DFT results

| formula | space group | method | shear modulus [GPa] | Young's modulus [GPa] |
|---|---|---|---|---|
| hexagonal Hf₃Ti₂Al₃ | P6₃/mcm, No. 193 | r²SCAN | 75 | 186 |
| LaNb2O6 | C2/m | r²SCAN | 61 | 159 |
| rhombohedral AgGaSiO₄ | R3c, No. 161 | PBEsol | 19 | 52 |
| orthorhombic Mn₂CuAl₃ | Cmmm, No. 65 | r²SCAN | 79 | 190 |
| orthorhombic Ti₄CN₂ | Cmcm, No. 63 | r²SCAN | 155 | 384 |
| Na6SrBr8 | Fm-3m | r²SCAN | 11 | 28 |
| tetragonal BaMg₉Cd₂ | I4₁/amd, No. 141 | r²SCAN | 31 | 73 |
| tetragonal YMnB | P4/nmm, No. 129 | r²SCAN | 53 | 130 |
| ScPtGe | Pnma | r²SCAN | 54 | 144 |
| C15 HfW₂ | - | r²SCAN+rVV10 | 104 | 272 |
| monoclinic Ge₃MoO₆ | C2/c, No. 15 | r²SCAN+rVV10 | 15 | 39 |
| hexagonal Ti₃InC₂ | P6₃/mmc, No. 194 | r²SCAN | 122 | 293 |
| HfPd6Sn | Fm-3m | r²SCAN | 76 | 201 |
| Sr2Nb2O7 | Cmc21 | r²SCAN | 62 | 155 |
| kesterite Cu₂BeSnSe₄ | - | r²SCAN | 31 | 81 |
| monoclinic CoPO₄ | Cc, No. 9 | r²SCAN+U | 12 | 29 |